{"formula": "amorphous indium-zinc oxide (1:3 In:Zn)", "case": "In atom (with a share of the trapped electrons; neighbours O at 2.13, 2.16 and 2.18 Å; nearest metal Zn at 2.53 Å; 2.2 Å from the defect) at an O vacancy holding one H (charge -1; as H on metal; the missing O was bonded to 2 In and 2 Zn; nearest metals Zn at 2.1 Å, In at 2.2 Å, In at 2.3 Å, Zn at 2.8 Å and Zn at 3.0 Å)", "xc": "r2SCAN ΔSCF", "remark": "not checked against measurements; a learned potential made the glass; it may ionize in a larger cell; metals trap two of the electrons, and in HSE06 such forms are almost never as stable as charge +1; without the cell's charged background, about 0.2 eV higher per unit of positive charge", "In 3d core-level binding energy shift relative to the In average in the defect-free film [eV]": -0.41}
{"formula": "amorphous indium-gallium oxide (2:1 In:Ga)", "case": "In atom (neighbours O at 2.06, 2.13, 2.14, 2.20 and 2.24 Å; nearest metal Ga at 3.05 Å; 2.21 Å from the defect) at an O vacancy (charge +2; the missing O was bonded to 1 In and 2 Ga; nearest metals Ga at 2.1 Å, In at 2.2 Å, Ga at 2.6 Å, Ga at 2.8 Å and In at 3.6 Å)", "xc": "HSE06 ΔSCF on r2SCAN geometries", "remark": "not checked against measurements; a learned potential made the glass; includes a lasting rearrangement of the glass; without the cell's charged background, about 0.2 eV higher per unit of positive charge", "In 3d core-level binding energy shift relative to the In average in the defect-free film [eV]": 0.59}